First-principles data

| compound | system | method | remark | result |
|---|---|---|---|---|
| a-InGaZnO$_4$ | Zn atom (bonded to 4 O; to 5 O without the defect; 2.59 Å from the defect) at an O vacancy holding one H (charge +1; as H on metal; the missing O was bonded to 1 In and 3 Zn; nearest metals Zn at 1.8 Å, Zn at 2.0 Å, In at 2.2 Å, Zn at 2.6 Å and Ga at 3.3 Å) | HSE06 on r2SCAN geometries | such values missed their lab check; a learned potential made the glass; the sign means little, as η is near 1 | QCC C_Q for Zn-67 -24.9 MHz |
| a-InGaZnO (In:Ga:Zn = 1:3:6) | Zn atom (neighbours O at 1.85, 1.88 and 1.91 Å; nearest metal Zn at 3.04 Å; 2.62 Å from the defect) at an O vacancy (charge +2; the missing O was bonded to 1 Ga and 3 Zn; nearest metals Ga at 2.1 Å, Zn at 2.4 Å, Zn at 2.4 Å, Zn at 2.6 Å and Zn at 2.9 Å) | r2SCAN meta-GGA | such values missed their lab check; a learned potential made the glass; includes a lasting rearrangement of the glass | QCC C_Q for Zn-67 58.7 MHz; asymmetry η$_Q$ of the quadrupole coupling tensor 0.10 |
| a-InGaZnO (In:Ga:Zn = 5:1:6) | Zn atom (neighbours O at 1.92, 1.97, 2.10 and 2.35 Å; H at 1.64 Å; nearest metal Zn at 2.78 Å; 1.64 Å from the defect) at an O vacancy holding two H (charge 0; as two H on metals; the missing O was bonded to 1 In and 3 Zn; nearest metals Zn at 1.9 Å, Zn at 1.9 Å, In at 2.1 Å, Zn at 2.2 Å and In at 3.6 Å) | HSE06 on r2SCAN geometries | such values missed their lab check; a learned potential made the glass | QCC C_Q for Zn-67 -19.5 MHz; asymmetry η$_Q$ of the quadrupole coupling tensor 0.62 |